[rev-vdW-DF2] alpha-cristobalite SiO2 (101) surface carrying 4.9 × 10¹⁴ single silanols/cm², band of the Si-O stretch of O bonded to Mo and Si (mixed with the Mo-O stretch of O bonded to Mo and Si; one mode per cell) at the reacting site after the step O-MoCl4* + H2S → O-MoCl3(SH)* + HCl (earlier: MoCl5 binds at O-H and loses Cl as HCl), 1.6 nm² per periodic cell (remark: the product may have lower forms): mean length of the stretching bonds = 1.675 Å